Computed values

Within r²SCAN, Si4GeC2Sn in Pm, no. 6 (Pm order with 57% unlike pairs) (remark: doubtful: it includes the strain energy of another functional's geometry) is found to have a total energy with respect to the Pm configuration with 71% unlike-atom pairs of 39.86 meV per atom.